Calculated properties

r2SCAN+rVV10 predicts that Ti(NMe2)4 adsorbed on Ge(100)-(2×1), with one Cl on each dimer atom (not dissociated, surface concentration 0.78E14 cm-2) (remark: not checked against measurements; the gap nearly closes, so it's sensitive to the cell and method; at best metastable, as a reacted form is lower in r2SCAN+rVV10) has an adsorbate binding energy Eb (more negative = stronger binding) of -0.63 eV. DFT-LDA gives a bilayer of α-In2Se3-type In2S3 (fourfold side down) sliding from AbBcA BcCaB to AbBcA CaAbC stacking (stacking order: bottom → top, anions: uppercase) (remark: not checked against measurements; rough, as the gap is nearly or fully closed; a layer's own planes slip at some shifts, so it may keep its form only by symmetry; a change to the β form may be easier than sliding) a sliding barrier (out of AbBcA BcCaB stacking) of 22.82 meV per unit cell, a sliding barrier per area (out of AbBcA BcCaB stacking) of 1.802 meV/Å² and a sliding barrier (out of AbBcA CaAbC stacking) of 20.30 meV per unit cell. RPBE on rescaled r2SCAN geometries predicts that interstitial Cl in Ru (P63/mmc) (under 1 bar each of HCl and H2, if no compound forms) (remark: not checked against measurements; the small cell strains the interstitial, raising its energy) has a base-10 logarithm of the solid solubility of chlorine at 100 °C in atoms per matrix atom of -111.0, a base-10 logarithm of the solid solubility of chlorine at 400 °C in atoms per matrix atom of -63.9 and a base-10 logarithm of the solid solubility of chlorine at 800 °C in atoms per matrix atom of -42.0. ωB97M-V/C-PCM//B3LYP-D4 gives water attack on cluster-modeled SiO2 (Si(OH)3-OSiH3) with Si-O bond rupture in aqueous solution (3 additional explicit water molecules, pure water, associative mechanism) (remark: this method missed its lab check) a Gibbs free energy of the reactant complex relative to the separated reactants at 25 °C of 8.9 kJ mol⁻¹, a free energy of intermediate 1 (adduct) at 25 °C with respect to the separated reactants of 59.1 kJ mol⁻¹, a G(INT2, adduct) − G(separated reactants) at 25 °C of 92.6 kJ mol⁻¹, a Gibbs energy of the third reaction intermediate (adduct) minus the summed Gibbs energies of the individual reactants at 25 °C of 74.7 kJ mol⁻¹, a ΔG(TS4) vs. separated reactants (Si–O cleavage, 25 °C) of 75.4 kJ mol⁻¹ and a ΔG(separated reactants → product complex) at 25 °C of 28.7 kJ mol⁻¹. LAK on r2SCAN geometries predicts that an O atom (bonded to 3 In and 1 Zn; 2.99 Å from the defect) at an O vacancy holding one H (charge +1; as H on metal; the missing O was bonded to 2 In and 1 Zn; nearest metals In at 2.0 Å, Zn at 2.1 Å, In at 2.2 Å, In at 3.1 Å and Zn at 3.7 Å) in amorphous indium-zinc oxide (1:1 In:Zn) (remark: such values missed their lab check; a learned potential made the glass) has a ¹⁷O QCC (C_Q) of 1.80 MHz. rev-vdW-DF2 predicts that Ge_Si in ZrSi2(021) (Si termination, depth 5.6 Å) (axes c < a < b) (remark: this method missed its lab check on pure metals) has a Ge-for-Si substitution energy vs. solid germanium and silicon of 0.14 eV. ωB97M-V/SMD//B3LYP-D4 predicts that the aqueous cleavage of the Si-O bond of Si((CH2)3NH2)(OH)2-OSiH3 (a cluster model of a low-k film or a silane's monolayer) by HF with H3O⁺ (3 more waters included explicitly, 1 mol dm⁻³ etchant with its components already associated, proceeds associatively) (remark: this method missed its lab check) has a Gibbs free energy of activation ΔG‡ at 25 °C for the greatest climb from the reactants or any previously reached minimum of 43.9 kJ mol⁻¹ and a common logarithm of the transition-state theory (TST) rate per bond per second with 1 molar pre-associated etchant at 25 °C of 5.1. PBE0-D3(BJ) gives the gas-phase reaction Mo(NEtMe)5 → Mo(NEtMe)4 + NEtMe (remark: not checked against measurements) a bond dissociation enthalpy at 298 K of 113.9 kJ mol⁻¹ and an entropy of reaction, ΔS_rxn (T = 298 K, P = 1 bar) of 214 J/(mol K). r2SCAN+rVV10 predicts that an F-decorated MoS2 single layer, 5.7 F adatoms per nm² (1.40 nm² surface cell) (remark: a rebuilt layer, which a real surface needn't reach; its electronic state is in doubt) has a q_F from Bader charge analysis, averaged over added F with 1 Mo in the first coordination shell of -0.58 e and a mean F-Mo bond length for added F bonded to 1 Mo of 1.855 angstrom. PBE0-D3(BJ)//ωB97X-D3(BJ) predicts that gaseous GeH3(tBu) (name: (tert-butyl)germane) (remark: not checked against measurements) has a vertical ionization energy of 9.53 eV and an adiabatic ionization energy of 8.54 eV. DFT (r2SCAN) gives nitrogen displaced off-center from the titanium lattice site in titanium silicide (TiSi2) (Fddd) (a < b < c) a defect relaxation volume (192-site supercell) of 2.2 Å³, a separation between the defect atom and its nearest Si neighbour of 1.72 angstrom, an off-centre displacement of the N defect atom from its site of 1.41 angstrom and a Bader charge of the N defect atom of -2.16 e. HSE06 (partly with r2SCAN force constants) + T-matrix and Boltzmann transport gives a Sn_Si center in 3C-SiC (F-43m) (neutral charge state) (remark: the same calculation in r2SCAN missed its lab check; may not be converged in the phonon mesh; from a small supercell, whose images affect the defect strongly) a defect density threshold for 10% suppression of κph at T = 300 K of 1.6e+18 cm⁻³ and a defect density threshold for 50% suppression of κph at T = 300 K of 5.2e+19 cm⁻³.